formula & system & method & remark & d_Se–Si (4 nearest Si) [angstrom] & Se–Si stretching force constant for the 4 nearest Si neighbors [eV/Å²] \\
\hline
diamond cubic Si & selenium at a substitutional site (SeSi), charge +2 & PBEsol & from a small supercell, whose images affect the defect strongly & 2.50 & 2.9 \\